[r²SCAN+U] Li2MnGeO4 (space group Pmn2_1): shear modulus = 41 GPa, Young's modulus = 106 GPa
[DFT-r2SCAN] spinel CdFe2O4 (space group Fd-3m): shear modulus = 48 GPa, Young's modulus = 131 GPa
[DFT-r2SCAN] TaWCo6 (space group P-6m2): shear modulus = 117 GPa, Young's modulus = 300 GPa
[r²SCAN+rVV10] Ta8Os (space group I4/mmm): shear modulus = 76 GPa, Young's modulus = 204 GPa
[DFT-r2SCAN] Li7W5O16 (space group Cm): shear modulus = 62 GPa, Young's modulus = 158 GPa
[r²SCAN+U] Cs4FeO3 (space group P-1): shear modulus = 9 GPa, Young's modulus = 24 GPa
[DFT-r2SCAN] Ca3Ni4As4 (space group Immm): shear modulus = 45 GPa, Young's modulus = 116 GPa
[DFT-r2SCAN] Mg3SnO (space group Pm-3m): shear modulus = 54 GPa, Young's modulus = 132 GPa
[DFT-r2SCAN] Cu2GaS3 (space group Cc): shear modulus = 32 GPa, Young's modulus = 85 GPa
[DFT-r2SCAN] CaPbZr2O6 (space group Pmc2_1): shear modulus = 75 GPa, Young's modulus = 186 GPa
[DFT-r2SCAN] Li2MnV(PO4)2 (space group P2_1/m): shear modulus = 52 GPa, Young's modulus = 132 GPa
[r²SCAN+rVV10] Zn2Al2S5 (space group P21): shear modulus = 30 GPa, Young's modulus = 76 GPa